Calculated properties

[r²SCAN] a-InGaZnO4 at a low density of 5.24 g/cm³, Zn atom (bonded to 4 O; 2.76 Å from the defect) at an O vacancy (charge 0; the missing O was bonded to 3 In and 1 Zn; nearest metals In at 1.5 Å, In at 2.0 Å, Zn at 2.8 Å, In at 2.8 Å and In at 3.3 Å) (remark: such values missed their lab check; a learned potential made the glass): ⁶⁷Zn NMR quadrupolar coupling parameter C_Q = 27.3 MHz, EFG asymmetry parameter η = 0.58